First-principles data

Task: estimate the DFT (LDA) result for CsNa5Bi2 in P3m1.
Answer: arithmetic mean of the Voigt and Reuss shear moduli 8.45 GPa, isotropic Young's modulus in the Voigt–Reuss–Hill (VRH) scheme 21.57 GPa, elastic stiffness constant C$_{11}$ 37.16 GPa, elastic stiffness constant C$_{12}$ 13.86 GPa, elastic stiffness constant C$_{13}$ 7.07 GPa and elastic stiffness constant C$_{33}$ 21.59 GPa

Task: estimate the DFT-r2SCAN result for yttrium-site zirconium (13-fold site) in MgY$_{2}$ in #123 (1 in every 16 substituted).
Answer: substitution energy E$_{sub}$ 0.6 eV

Q: What does DFT-r2SCAN give for the (001) facet of Ba$_{2}$AgO$_{4}$ in #139 (19.3 Å thick film)?
A: The workfunction is 3.5 eV.

Task: estimate the MACE-MPA-0 (machine-learned potential) result for LiSr$_{4}$Ta$_{3}$O$_{12}$ in #229.
Answer: bulk modulus K 127 GPa

Q: What does MACE-MPA-0 (machine-learned potential) give for CdHg$_{3}$Mg$_{2}$O$_{6}$ in #1?
A: The arithmetic mean of the Voigt and Reuss shear moduli is 23.10 GPa, the isotropic Young's modulus in the Voigt–Reuss–Hill (VRH) scheme is 64.16 GPa, the highest Gamma-point phonon wavenumber of the calculated cell is 504.8 cm^-1, the ΔH$_{mix}$ relative to Hg$_{2}$MgO$_{3}$ (Cmc21) and Cd$_{2}$MgO$_{3}$ (Cmc21) is 2.043 meV per atom, the ν$_{H}$ is 0.389 and the longitudinal wave speed c$_{L}$ in a polycrystal is 4.121 km s⁻¹.

Task: estimate the WC result for the (100) facet of Zr$_{3}$As$_{2}$ in #62 (10.5 Å thick film) (remark: doubtful: it includes the strain energy of another functional's geometry).
Answer: specific surface energy 1.7 J m⁻²

Q: What does r2SCAN+SOC give for a neutral indium vacancy (site 5 of 5) in In$_{5}$Al$_{3}$PSb$_{7}$ in #6 (supercell size: 32 atoms, reference: pure elements) (remark: doubtful: it includes the strain energy of another functional's geometry)?
A: The defect formation enthalpy ΔH$_{f}$ is 2.4 eV.

Task: estimate the HSE12 result for the (100) surface of BaGeO3 in P212121 (6.8 Å film).
Answer: theoretical E$_{g}$^dir 5.597 eV

Q: What does DFT-PBEsol give for a neutral native phosphorus interstitial in In$_{3}$Ga$_{2}$Al$_{3}$P$_{8}$ in #6 (32-atom host supercell) (remark: doubtful)?
A: The cell spin magnetic moment is 0.995 μB and the largest atomic spin magnetic moment is 0.162 μB.

Q: What does DFT-HSE06 give for the (110) facet of Nb$_{5}$Ru$_{3}$ in #123 (6.7 Å thick film)?
A: The DOS near E$_{F}$ (about ±0.2 eV) is 0.654 states/eV per atom.

Q: What does DFT-PBEsol give for Ni$_{2}$GaGeO$_{6}$ in #146?
A: The DOS near E$_{F}$ (about ±0.4 eV) is 0.254 states/eV per atom, the spin polarization near E$_{F}$ is 73.87 % and the largest atomic spin magnetic moment is 1.198 μB.

Task: estimate the DFT-PBEsol result for LuFe$_{2}$ in #194.
Answer: cell length a 4.951 Å and lattice parameter c 8.085 Å

Q: What does GW (G0W0 from PBEsol) give for the (11$\bar{2}$0) facet of MgBe$_{2}$P$_{2}$ in #164 (12.7 Å thick film)?
A: The theoretical E$_{g}$^dir is 1.930 eV.

Q: What does DFT-PBEsol give for Ba$_{3}$In$_{2}$Bi$_{3}$Sb in #8?
A: The DOS near E$_{F}$ (about ±0.4 eV) is 0.302 states/eV per atom and the ΔH$_{mix}$ relative to Ba$_{3}$In$_{2}$Bi$_{4}$ (C2/m) and Ba$_{3}$In$_{2}$Sb$_{4}$ (C2/m) is 0.594 meV per atom.

Q: What does DFT-PBEsol give for the (101) facet of Ni$_{2}$TlSe$_{2}$ in #139 (7.3 Å thick film)?
A: The workfunction is 4.8 eV.

Task: estimate the DFT-HSE06 result for neutral indium on the palladium site in PdIn$_{6}$ in #123 (28-atom host supercell).
Answer: DOS near E$_{F}$ (about ±0.4 eV) 0.398 states/eV per atom